Computed values

compound & symmetry & functional & remark & result \\
\hline
Ca2Sn4BiSb3 & Pm & hybrid DFT (HSE06) & - & calculated band gap Eg 0.00 eV \\
FeCu2 & Fmmm & DFT (PBEsol) & not the ground state & crystal density 9.014 g/cm³; average distance from each atom to its closest neighbor 2.475 Å; lattice constant a 3.483 Å; cell parameter along the b axis 3.519 Å; lattice constant c 11.00 Å; mean bond length between the Cu site and its 12 nearest neighbours 2.517 Å \\
Cs2RbCoO6 & Fm-3m & rev-vdW-DF2 & - & largest local magnetic moment (spin contribution) 1.502 μ_B \\
BaRh3Ge2 & P6/mmm & hybrid DFT (HSE06) & doubtful & D(E) averaged from about 0.2 eV below to about 0.2 eV above EF 0.229 states/eV per atom \\